Simulation summary

Q: What does PBE give for intermetallic MnRu4 (space group R-3m)?
A: The formation energy is 0.15 eV per atom.

Task: estimate the r²SCAN+D3(BJ) result for AlB3P4 (space group Imm2).
Answer: formation energy 0.16 eV per atom

Q: What does LDA give for scandium tantalum oxide (ScTaO4) (space group Cmmm) (remark: doubtful: it includes the strain energy of another functional's geometry)?
A: The formation energy is -3.54 eV per atom.

Q: What does PBEsol give for lithium manganese vanadium oxide (Li2MnV3O8) (space group P63mc) (remark: doubtful: it includes the strain energy of another functional's geometry)?
A: The formation energy is -2.43 eV per atom.